DFT results

Calculations on monoclinic Ba2CuZnCr2F14 (C2/c, No. 15) with r2SCAN+U yield an absolute difference between majority- and minority-spin VBM energies of 1.45 eV and a width of the fully spin-polarized energy window above the CBM of 2.50 eV.
Calculations on hureaulite-type Co5(HPO4)2(PO4)2·4H2O with r2SCAN+U yield an absolute difference between majority- and minority-spin VBM energies of 0.05 eV and a width of the fully spin-polarized energy window above the CBM of 0.03 eV.
With r2SCAN+U, we obtain for orthorhombic CsMgPuF6 (Imma, No. 74) an absolute difference between majority- and minority-spin VBM energies of 3.45 eV and a width of the fully spin-polarized energy window above the CBM of 1.52 eV.
With r2SCAN+U, we obtain for orthorhombic YbCoO3 an absolute difference between majority- and minority-spin VBM energies of 0.20 eV and a width of the fully spin-polarized energy window above the CBM of 1.15 eV.